First-principles data

Crystal & System & Method & Remark & Shortest edge of the pseudocubic cell [Å] & Middle edge of the pseudocubic cell [Å] & Longest edge of the pseudocubic cell [Å] \\
\hline
Al/Ta co-doped tetragonal ZrO$_2$ (P42/nmc) with 3.12% Al and 3.12% Ta on the cation sites & cell and ions relaxed to zero stress, single Zr$_{30}$AlTaO$_{64}$ SQS cell & DFT (LDA) & not checked against measurements & 5.019 & 5.025 & 5.107 \\
monoclinic P21/c ZrO$_2$ with 9.38% cation-site Sr doping and 4.69% of O sites vacant for charge compensation & cell and ions relaxed to zero stress, single Zr$_{29}$Sr$_3$O$_{61}$ SQS cell & DFT (LDA) & not checked against measurements & 5.147 & 5.178 & 5.297 \\
orthorhombic antipolar ZrO$_2$ (space group No. 61, Pbca) containing calcium on 6.25% of its cation sites and charge-balancing oxygen vacancies on 3.12% of its O sites & cell and ions relaxed to zero stress, single Zr$_{30}$Ca$_2$O$_{62}$ SQS cell & DFT (LDA) & not checked against measurements & 4.987 & 5.070 & 5.223 \\
Ga,Nb co-doped antipolar orthorhombic Pbca HfO$_2$ with 12.5% Ga and 12.5% Nb on the cation sites & cell and ions relaxed to zero stress, single Hf$_{24}$Ga$_4$Nb$_4$O$_{64}$ SQS cell & DFT-PBEsol & not checked against measurements & 4.945 & 5.011 & 5.171 \\